First-principles data

Crystal & Symmetry & System & Theory & Remark & Result \\
\hline
Cr$_{3}$Ge & Fm$\bar{3}$m, #225 & - & hybrid DFT (HSE06) & - & DOS near E$_{F}$ (about ±0.2 eV) 0.421 states/eV per atom; near-E$_{F}$ spin polarization -98.25 %; maximum local spin moment 3.176 μ_B \\
BeMg$_{3}$S$_{2}$Se$_{2}$ & R3m, #160 & -1.5% biaxial strain in the (10-10) plane & DFT (r2SCAN) & - & theoretical bandgap energy 3.16 eV \\
Ru$_{2}$As$_{3}$P & Pm, #6 & - & DFT (r2SCAN) & - & E$_{form}$ -0.51 eV per atom \\
Ga$_{4}$Fe$_{4}$N & I4/mmm, #139 & - & MVS & - & magnetization M 0.74 μB per atom \\
U$_{2}$PdC$_{2}$ & I4/mmm, #139 & - & DFT (LDA) & - & average volume per atom 14.6 A^3/atom \\
Cd$_{2}$SeTe & P3m1, #156 & +1.5% shear strain between [0001] and [11-20] & DFT (r2SCAN) & - & strain energy 0.268 meV/atom; shear stress 0.179 GPa \\
TaCrPt6 & P-6m2 & - & DFT (LDA) & - & theoretical bandgap energy 0.00 eV \\
CdZrSi$_{2}$O$_{7}$ & C2, #5 & - & MS2 & - & hole effective mass (harmonic mean over directions) 2.091 mₑ \\
Rb$_{2}$Al$_{2}$PbSn & P4mm, #99 & +4.5% shear strain between [110] and [001] & DFT (r2SCAN) & doubtful & DOS near E$_{F}$ (about ±0.2 eV) 0.156 states/eV per atom \\
Ca$_{4}$BiSe$_{2}$Cl & I4/mmm, #139 & - & DFT (r2SCAN) & - & average volume per atom 28.2 A^3/atom \\
Ga$_{3}$B$_{3}$As$_{4}$Sb$_{2}$ & P3m1, #156 & - & PET-OMAD-S (machine-learned potential) & - & E$_{form}$ 0.07 eV per atom \\
Y$_{4}$Zn$_{3}$In & R$\bar{3}$m, #166 & - & SevenNet-l3i5 (machine-learned potential) & - & average volume per atom 24.0 A^3/atom \\
PtTe2O6F2 & P-3 & - & TM & - & DOS near E$_{F}$ (about ±0.4 eV) 0.417 states/eV per atom \\
Ge$_{3}$Si$_{4}$C$_{3}$ & R3m, #160 & - & MS2 & - & theoretical bandgap energy 0.00 eV \\
LiS & F$\bar{4}$3m, #216 & - & PET-OMat-S (machine-learned potential) & - & E$_{form}$ -0.36 eV per atom \\
Cu$_{2}$CoI$_{4}$ & Fmm2, #42 & +2.25% biaxial strain in the (001) plane, other dimensions held & MACE-MPA-0 (machine-learned potential) & - & strain energy 3.622 meV/atom; mean in-plane stress σ$_{∥}$ (positive = tensile) 0.778 GPa \\
SrMnSn & P4/nmm, #129 & - & hybrid DFT (HSE06) & - & magnetization M 0.00 μB per atom \\
NaLaZr2O6 & C2/c & - & hybrid DFT (HSE06) & - & theoretical E$_{g}$ (direct) 5.354 eV; relative energy E$_{rel}$ (reference: R3 structure) 106.7 meV/atom \\
Cd2SiGeP3Bi & P1 & - & TPSSh & - & theoretical bandgap energy 0.95 eV \\
Be$_{2}$Zn$_{2}$STe$_{3}$ & Pmm2, #25 & at 1 GPa & TASK & - & strong-absorption onset (α = 10 μm⁻¹) 3.960 eV; reflectance at 589 nm 19.12 %; refractive index at 589 nm 2.554; k at 589 nm 0.000; refractive index at 193 nm 2.851; k at 193 nm 2.544 \\
Pd$_{2}$MnGa & Fm$\bar{3}$m, #225 & at 5 GPa & WC & - & DOS near E$_{F}$ (about ±0.2 eV) 0.456 states/eV per atom; avg. Fermi velocity v$_{F}$ 6.851 10⁵ m/s; near-E$_{F}$ spin polarization -18.83 %; maximum local spin moment 4.099 μ_B \\
CePtIn2 & Cmcm & - & PET-OMat-S (machine-learned potential) & - & average volume per atom 23.5 A^3/atom \\
Ni$_{2}$Si & P6$_{3}$/mmc, #194 & on the lattice of Pt2Si & DFT (r2SCAN) & - & magnetization M 0.03 μB per atom \\
NbMo2SiN2 & P4mm & - & DFT-PBEsol & - & average volume per atom 12.0 A^3/atom \\